DFT results

Within r²SCAN, Au4 Cu1 Pd3 (space group C2/m, no. 12) is found to have a ΔH_f of -0.11 eV atom⁻¹.